amorphous In-Zn oxide (In:Zn = 1:2), In atom (with a share of the trapped electrons; neighbours O at 2.22, 2.23 and 2.26 Å; nearest metal Zn at 2.87 Å; 4.03 Å from the defect) at an O vacancy holding one H (charge -1; as H on metal; the missing O was bonded to 4 Zn; nearest metals Zn at 1.7 Å, Zn at 1.8 Å, Zn at 2.3 Å, Zn at 3.2 Å and Zn at 3.4 Å) by DFT (r2SCAN) (remark: not checked against measurements; a learned potential made the glass; it may ionize in a larger cell; metals trap two of the electrons, and in HSE06 such forms are almost never as stable as charge +1; includes a lasting rearrangement of the glass; without the cell's charged background, about 0.2 eV higher per unit of positive charge; with the core hole its sign may differ) -> initial-state contribution to the In 1s binding energy shift from the average over In atoms in the defect-free film 0.40 eV, In 1s binding energy shift in the initial-state approximation, relative to the same atom without the defect 0.43 eV
amorphous 1:3:6 indium-gallium-zinc oxide, In atom (bonded to 5 O; 3.66 Å from the defect) at an O vacancy with one H 2.9 Å away (charge -1; as H on metal; the missing O was bonded to 1 Ga and 3 Zn; the metals nearest to the vacant site are Zn at 1.7 Å, Ga at 1.7 Å, Zn at 1.7 Å, Zn at 2.6 Å and Zn at 2.9 Å) by DFT (r2SCAN) (remark: not checked against measurements; a learned potential made the glass; metals trap two of the electrons, and in HSE06 such forms are almost never as stable as charge +1; without the cell's charged background, about 0.2 eV higher per unit of positive charge; with the core hole its sign may differ) -> initial-state contribution to the In 1s binding energy shift from the average over In atoms in the defect-free film 0.30 eV, In 1s binding energy shift in the initial-state approximation, relative to the same atom without the defect -0.07 eV
amorphous 5:1:3 indium-gallium-zinc oxide, In atom (bonded to 5 O and 1 H; to 5 O without the defect; 1.94 Å from the defect) at interstitial H (charge -1; as H on metal; nearest metals Zn at 1.7 Å, In at 1.9 Å, In at 2.7 Å, In at 3.3 Å and Ga at 3.3 Å) by DFT (r2SCAN) (remark: not checked against measurements; a learned potential made the glass; usually not the lowest form at this charge; without the cell's charged background, about 0.2 eV higher per unit of positive charge; with the core hole its sign may differ) -> initial-state contribution to the In 1s binding energy shift from the average over In atoms in the defect-free film 0.02 eV, In 1s binding energy shift in the initial-state approximation, relative to the same atom without the defect -0.32 eV
amorphous 2:1:2 indium-gallium-zinc oxide, In atom (bonded to 6 O; 2.37 Å from the defect) at an O vacancy (charge +2; the missing O was bonded to 2 In and 1 Zn; nearest metals In at 1.7 Å, In at 2.4 Å, Zn at 2.8 Å, Ga at 3.1 Å and Zn at 3.5 Å) by DFT (r2SCAN) (remark: not checked against measurements; a learned potential made the glass; without the cell's charged background, about 0.2 eV higher per unit of positive charge; with the core hole its sign may differ) -> initial-state contribution to the In 1s binding energy shift from the average over In atoms in the defect-free film 0.14 eV, In 1s binding energy shift in the initial-state approximation, relative to the same atom without the defect 0.41 eV
amorphous 10:1:1 indium-gallium-zinc oxide, In atom (bonded to 6 O; 3.72 Å from the defect) at an O vacancy with one H 2.6 Å away (charge -1; as H on metal; the missing O was bonded to 3 In; the metals nearest to the vacant site are In at 1.9 Å, In at 2.2 Å, In at 2.3 Å, In at 2.9 Å and Zn at 3.2 Å) by DFT (r2SCAN) (remark: not checked against measurements; a learned potential made the glass; it may ionize in a larger cell; metals trap two of the electrons, and in HSE06 such forms are almost never as stable as charge +1; without the cell's charged background, about 0.2 eV higher per unit of positive charge; with the core hole its sign may differ) -> initial-state contribution to the In 1s binding energy shift from the average over In atoms in the defect-free film -0.66 eV, In 1s binding energy shift in the initial-state approximation, relative to the same atom without the defect -0.43 eV
amorphous 2:1:3 indium-gallium-zinc oxide, In atom (bonded to 4 O; 2.76 Å from the defect) at interstitial H (charge -1; as H on metal; nearest metals In at 1.8 Å, Zn at 2.4 Å, Zn at 2.5 Å, In at 2.8 Å and Zn at 3.0 Å) by DFT (r2SCAN) (remark: not checked against measurements; a learned potential made the glass; usually not the lowest form at this charge; without the cell's charged background, about 0.2 eV higher per unit of positive charge; with the core hole its sign may differ) -> initial-state contribution to the In 1s binding energy shift from the average over In atoms in the defect-free film 0.63 eV, In 1s binding energy shift in the initial-state approximation, relative to the same atom without the defect 0.10 eV
amorphous In-Zn oxide (In:Zn = 5:1), In atom (with a share of the trapped electrons; neighbours O at 2.10, 2.13, 2.17 and 2.22 Å; nearest metal Zn at 2.98 Å; 1.97 Å from the defect) at an O vacancy (charge 0; the missing O was bonded to 3 In and 1 Zn; nearest metals In at 2.0 Å, In at 2.2 Å, In at 2.5 Å, Zn at 3.3 Å and In at 3.5 Å) by DFT (r2SCAN) (remark: not checked against measurements; a learned potential made the glass; it may ionize in a larger cell; with the core hole its sign may differ) -> initial-state contribution to the In 1s binding energy shift from the average over In atoms in the defect-free film 0.33 eV, In 1s binding energy shift in the initial-state approximation, relative to the same atom without the defect 0.33 eV
amorphous 2:1:1 indium-gallium-zinc oxide, In atom (bonded to 5 O and 1 H; to 6 O without the defect; 2.26 Å from the defect) at an O vacancy with one H 2.1 Å away (charge -1; as H on metal; the missing O was bonded to 2 Ga and 1 Zn; the metals nearest to the vacant site are Ga at 1.6 Å, Zn at 1.9 Å, Ga at 1.9 Å, Ga at 2.7 Å and Zn at 3.4 Å) by DFT (r2SCAN) (remark: not checked against measurements; a learned potential made the glass; it may ionize in a larger cell; metals trap two of the electrons, and in HSE06 such forms are almost never as stable as charge +1; without the cell's charged background, about 0.2 eV higher per unit of positive charge; with the core hole its sign may differ) -> initial-state contribution to the In 1s binding energy shift from the average over In atoms in the defect-free film 0.44 eV, In 1s binding energy shift in the initial-state approximation, relative to the same atom without the defect 0.19 eV
amorphous In-Ga oxide (In:Ga = 1:1), In atom (bonded to 5 O; 3.87 Å from the defect) at an O vacancy holding one H (charge -1; as H on metal; the missing O was bonded to 2 In and 1 Ga; nearest metals Ga at 1.5 Å, In at 1.8 Å, In at 2.3 Å, Ga at 3.0 Å and Ga at 3.3 Å) by DFT (r2SCAN) (remark: not checked against measurements; a learned potential made the glass; it may ionize in a larger cell; metals trap two of the electrons, and in HSE06 such forms are almost never as stable as charge +1; without the cell's charged background, about 0.2 eV higher per unit of positive charge; with the core hole its sign may differ) -> initial-state contribution to the In 1s binding energy shift from the average over In atoms in the defect-free film -0.14 eV, In 1s binding energy shift in the initial-state approximation, relative to the same atom without the defect -0.06 eV
amorphous 3:2:1 indium-gallium-zinc oxide, In atom (bonded to 6 O; 3.04 Å from the defect) at interstitial H (charge +1; as a hydroxyl; nearest metals In at 2.6 Å, In at 2.6 Å, Ga at 2.6 Å, Ga at 2.7 Å and In at 3.0 Å) by DFT (r2SCAN) (remark: not checked against measurements; a learned potential made the glass; without the cell's charged background, about 0.2 eV higher per unit of positive charge; with the core hole its sign may differ) -> initial-state contribution to the In 1s binding energy shift from the average over In atoms in the defect-free film -0.14 eV, In 1s binding energy shift in the initial-state approximation, relative to the same atom without the defect 0.10 eV
a-InGaO (In:Ga = 2:1), In atom (neighbours O at 2.11, 2.15, 2.19, 2.19 and 2.26 Å; H at 1.88 Å; nearest metal Ga at 3.05 Å; 1.88 Å from the defect) at an O vacancy holding one H (charge -1; as H on metal; the missing O was bonded to 4 In; nearest metals In at 2.1 Å, In at 2.2 Å, In at 2.3 Å, In at 2.4 Å and Ga at 2.7 Å) by DFT (r2SCAN) (remark: not checked against measurements; a learned potential made the glass; it may ionize in a larger cell; metals trap two of the electrons, and in HSE06 such forms are almost never as stable as charge +1; without the cell's charged background, about 0.2 eV higher per unit of positive charge; with the core hole its sign may differ) -> initial-state contribution to the In 1s binding energy shift from the average over In atoms in the defect-free film -0.12 eV, In 1s binding energy shift in the initial-state approximation, relative to the same atom without the defect 0.17 eV
In2O3 (amorphous), In atom (bonded to 6 O; 3.54 Å from the defect) at interstitial H (charge -1; as a hydroxyl; nearest metals In at 2.6 Å, In at 2.7 Å, In at 2.7 Å, In at 2.9 Å and In at 3.5 Å) by DFT (r2SCAN) (remark: not checked against measurements; a learned potential made the glass; it may ionize in a larger cell; metals trap two of the electrons, and in HSE06 such forms are almost never as stable as charge +1; includes a lasting rearrangement of the glass; without the cell's charged background, about 0.2 eV higher per unit of positive charge; with the core hole its sign may differ) -> initial-state contribution to the In 1s binding energy shift from the average over In atoms in the defect-free film -0.80 eV, In 1s binding energy shift in the initial-state approximation, relative to the same atom without the defect -0.09 eV
a-InGaO (In:Ga = 3:1), In atom (bonded to 6 O and 1 H; to 6 O without the defect; 2.32 Å from the defect) at interstitial H (charge -1; as H on metal; nearest metals In at 1.8 Å, In at 2.3 Å, Ga at 2.4 Å, Ga at 2.6 Å and Ga at 2.9 Å) by DFT (r2SCAN) (remark: not checked against measurements; a learned potential made the glass; it may ionize in a larger cell; usually not the lowest form at this charge; without the cell's charged background, about 0.2 eV higher per unit of positive charge; with the core hole its sign may differ) -> initial-state contribution to the In 1s binding energy shift from the average over In atoms in the defect-free film 0.03 eV, In 1s binding energy shift in the initial-state approximation, relative to the same atom without the defect 0.04 eV
amorphous 1:2:1 indium-gallium-zinc oxide, In atom (bonded to 5 O; 3.82 Å from the defect) at an O vacancy (charge +2; the missing O was bonded to 2 Ga and 1 Zn; nearest metals Zn at 2.1 Å, Ga at 2.3 Å, Ga at 2.9 Å, Ga at 3.0 Å and Zn at 3.7 Å) by DFT (r2SCAN) (remark: not checked against measurements; a learned potential made the glass; without the cell's charged background, about 0.2 eV higher per unit of positive charge; with the core hole its sign may differ) -> initial-state contribution to the In 1s binding energy shift from the average over In atoms in the defect-free film 0.11 eV, In 1s binding energy shift in the initial-state approximation, relative to the same atom without the defect 0.00 eV
a-InZnO (In:Zn = 2:1), In atom (bonded to 5 O; to 6 O without the defect; 1.80 Å from the defect) at an O vacancy with one H 3.7 Å away (charge -1; as H on metal; the missing O was bonded to 1 In and 2 Zn; the metals nearest to the vacant site are Zn at 1.7 Å, In at 1.8 Å, Zn at 1.8 Å, Zn at 3.0 Å and In at 3.4 Å) by DFT (r2SCAN) (remark: not checked against measurements; a learned potential made the glass; it may ionize in a larger cell; metals trap two of the electrons, and in HSE06 such forms are almost never as stable as charge +1; without the cell's charged background, about 0.2 eV higher per unit of positive charge; with the core hole its sign may differ) -> initial-state contribution to the In 1s binding energy shift from the average over In atoms in the defect-free film 0.42 eV, In 1s binding energy shift in the initial-state approximation, relative to the same atom without the defect 0.27 eV
a-InGaZnO4 (cooling rate 3 K/ps), In atom (bonded to 5 O; 3.98 Å from the defect) at an O vacancy with one H 2.1 Å away (charge -1; as H on metal; the missing O was bonded to 2 In, 1 Ga and 1 Zn; the metals nearest to the vacant site are In at 1.3 Å, In at 2.1 Å, Ga at 2.3 Å, Zn at 2.7 Å and Ga at 3.4 Å) by DFT (r2SCAN) (remark: not checked against measurements; a learned potential made the glass; metals trap two of the electrons, and in HSE06 such forms are almost never as stable as charge +1; without the cell's charged background, about 0.2 eV higher per unit of positive charge; with the core hole its sign may differ) -> initial-state contribution to the In 1s binding energy shift from the average over In atoms in the defect-free film -0.12 eV, In 1s binding energy shift in the initial-state approximation, relative to the same atom without the defect 0.12 eV
amorphous In-Ga-Zn oxide (In:Ga:Zn = 3:1:1), In atom (bonded to 5 O; 3.37 Å from the defect) at an O vacancy with one H 3.9 Å away (charge -1; as H on metal; the missing O was bonded to 2 In and 1 Zn; the metals nearest to the vacant site are Ga at 1.1 Å, Zn at 1.8 Å, Zn at 2.0 Å, In at 3.3 Å and Zn at 3.4 Å) by DFT (r2SCAN) (remark: not checked against measurements; a learned potential made the glass; it may ionize in a larger cell; metals trap two of the electrons, and in HSE06 such forms are almost never as stable as charge +1; without the cell's charged background, about 0.2 eV higher per unit of positive charge; with the core hole its sign may differ) -> initial-state contribution to the In 1s binding energy shift from the average over In atoms in the defect-free film 0.10 eV, In 1s binding energy shift in the initial-state approximation, relative to the same atom without the defect -0.02 eV
amorphous 2:3:1 indium-gallium-zinc oxide, In atom (bonded to 5 O; 3.47 Å from the defect) at an O vacancy (charge 0; the missing O was bonded to 1 In, 1 Ga and 1 Zn; nearest metals In at 1.8 Å, Ga at 2.0 Å, Zn at 2.2 Å, In at 3.3 Å and In at 3.5 Å) by DFT (r2SCAN) (remark: not checked against measurements; a learned potential made the glass; includes a lasting rearrangement of the glass; with the core hole its sign may differ) -> initial-state contribution to the In 1s binding energy shift from the average over In atoms in the defect-free film 0.06 eV, In 1s binding energy shift in the initial-state approximation, relative to the same atom without the defect -0.06 eV
amorphous 1:3:2 indium-gallium-zinc oxide, In atom (bonded to 6 O; 3.99 Å from the defect) at interstitial H (charge -1; as H on metal; nearest metals Zn at 1.7 Å, Zn at 1.7 Å, Ga at 2.6 Å, Ga at 3.0 Å and Zn at 3.6 Å) by DFT (r2SCAN) (remark: not checked against measurements; a learned potential made the glass; usually not the lowest form at this charge; without the cell's charged background, about 0.2 eV higher per unit of positive charge; with the core hole its sign may differ) -> initial-state contribution to the In 1s binding energy shift from the average over In atoms in the defect-free film 0.28 eV, In 1s binding energy shift in the initial-state approximation, relative to the same atom without the defect 0.05 eV
amorphous In-Zn oxide (In:Zn = 1:1), In atom (with a share of the trapped electrons; neighbours O at 2.13, 2.14, 2.15 and 2.45 Å; nearest metal Zn at 2.76 Å; 1.9 Å from the defect) at an O vacancy (charge 0; the missing O was bonded to 1 In and 2 Zn; nearest metals Zn at 1.4 Å, Zn at 1.7 Å, In at 1.9 Å, Zn at 3.4 Å and Zn at 3.5 Å) by DFT (r2SCAN) (remark: not checked against measurements; a learned potential made the glass; with the core hole its sign may differ) -> initial-state contribution to the In 1s binding energy shift from the average over In atoms in the defect-free film 0.55 eV, In 1s binding energy shift in the initial-state approximation, relative to the same atom without the defect 0.57 eV
amorphous In-Ga oxide (In:Ga = 1:2), In atom (bonded to 6 O; to 5 O without the defect; 2.55 Å from the defect) at interstitial H (charge +1; as a hydroxyl; nearest metals Ga at 2.3 Å, In at 2.6 Å, In at 2.6 Å, Ga at 2.7 Å and Ga at 2.7 Å) by DFT (r2SCAN) (remark: not checked against measurements; a learned potential made the glass; without the cell's charged background, about 0.2 eV higher per unit of positive charge; with the core hole its sign may differ) -> initial-state contribution to the In 1s binding energy shift from the average over In atoms in the defect-free film 0.09 eV, In 1s binding energy shift in the initial-state approximation, relative to the same atom without the defect 0.22 eV
amorphous 5:1:6 indium-gallium-zinc oxide, In atom (with a share of the trapped electrons; neighbours O at 2.07, 2.12, 2.14 and 2.16 Å; nearest metal In at 3.02 Å; 1.91 Å from the defect) at an O vacancy (charge 0; the missing O was bonded to 2 In and 2 Zn; nearest metals In at 1.8 Å, In at 1.9 Å, Zn at 2.0 Å, Zn at 2.6 Å and Ga at 3.7 Å) by DFT (r2SCAN) (remark: not checked against measurements; a learned potential made the glass; with the core hole its sign may differ) -> initial-state contribution to the In 1s binding energy shift from the average over In atoms in the defect-free film 0.55 eV, In 1s binding energy shift in the initial-state approximation, relative to the same atom without the defect 0.35 eV
a-InGaO (In:Ga = 1:5), In atom (bonded to 4 O; 3.30 Å from the defect) at interstitial H (charge -1; as a hydroxyl; nearest metals Ga at 2.5 Å, Ga at 2.5 Å, Ga at 2.6 Å, Ga at 2.6 Å and Ga at 2.9 Å) by DFT (r2SCAN) (remark: not checked against measurements; a learned potential made the glass; metals trap two of the electrons, and in HSE06 such forms are almost never as stable as charge +1; includes a lasting rearrangement of the glass; without the cell's charged background, about 0.2 eV higher per unit of positive charge; with the core hole its sign may differ) -> initial-state contribution to the In 1s binding energy shift from the average over In atoms in the defect-free film 0.31 eV, In 1s binding energy shift in the initial-state approximation, relative to the same atom without the defect -0.04 eV
amorphous 4:2:3 indium-gallium-zinc oxide, In atom (with a share of the trapped electrons; neighbours O at 2.15, 2.16 and 2.20 Å; nearest metal In at 2.88 Å; 2.01 Å from the defect) at an O vacancy with one H 2.8 Å away (charge -1; as H on metal; the missing O was bonded to 3 In; the metals nearest to the vacant site are In at 1.9 Å, In at 2.0 Å, In at 2.5 Å, In at 3.1 Å and In at 3.2 Å) by DFT (r2SCAN) (remark: not checked against measurements; a learned potential made the glass; metals trap two of the electrons, and in HSE06 such forms are almost never as stable as charge +1; without the cell's charged background, about 0.2 eV higher per unit of positive charge; with the core hole its sign may differ) -> initial-state contribution to the In 1s binding energy shift from the average over In atoms in the defect-free film 0.33 eV, In 1s binding energy shift in the initial-state approximation, relative to the same atom without the defect 0.31 eV